Task: estimate the r²SCAN+rVV10 on r²SCAN geometries result for decohesion between adjacent (110) planes in Al3Sc (space group Pm-3m) (L12 structure, cut between atomic planes 1.44 Å apart, with Al and Sc outermost on one side and Al on the other) (remark: not checked against measurements).
Answer: relaxed work of separation (both faces together, in the 1×1 cell) 3.46 J/m², rigid work of separation (both faces together, unrelaxed) 3.59 J/m² and peak traction (in rigid separation, estimated at r2SCAN's peak opening) 20.4 GPa

Task: estimate the HSE06-D3(BJ)//r²SCAN+rVV10 result for the reaction [C4H10O2Si]H* + MoO2Cl2 → [C4H10O2Si]MoO2Cl* + HCl at a full inhibitor layer of butyltrihydroxysilane (bound by Si(nBu)(OH)3 + H* → SiC4H11O2* + H2O; 2.8 per nm²) on a-SiO2 with a surface OH coverage of 4.1 per nm² (1.45 nm² cell) (remark: not checked against measurements; one patch of a glass that a learned potential made; the slab has a lower form).
Answer: transition-state energy (relative to the separated reactants) -0.21 eV, activation barrier (from the adsorbed state) 0.78 eV, reaction energy (from the separated reactants to the adsorbed products) -0.39 eV and reaction energy (from the separated reactants to the separated products) -0.19 eV

Task: estimate the optB88-vdW//rev-vdW-DF2 result for SiF3I* on Co/Si-terminated CoSi(100) (remark: the same calculation in rev-vdW-DF2 missed its lab check).
Answer: adsorption energy (negative if bound) -0.79 eV and formation energy (against HF(g), SiH4(g), HI(g) and H2(g)) -5.39 eV

Q: What does CCSD(T)//ωB97X-D3(BJ) give for the gas-phase dissociation GaH(OiPr) → Ga(OiPr) + H (remark: not checked against measurements)?
A: The bond dissociation energy at 0 K is 1.01 eV.